Formula	Symmetry	Theory	Result
Ba$_{6}$Zn$_{3}$InGe$_{4}$	C2	DFT-r2SCAN	average nearest-neighbor distance around Zn (CN = 3) 2.599 Å; average nearest-neighbor distance around In (CN = 3) 2.720 Å
Sc$_{3}$Au$_{2}$Al$_{2}$Zn$_{2}$	Cm	DFT-r2SCAN	average nearest-neighbor distance around Zn (CN = 3) 2.570 Å; average nearest-neighbor distance around Al (CN = 3) 2.555 Å
Sc$_{3}$Au$_{2}$Zn$_{4}$	C2/m	DFT-r2SCAN	average nearest-neighbor distance around Zn (CN = 3) 2.531 Å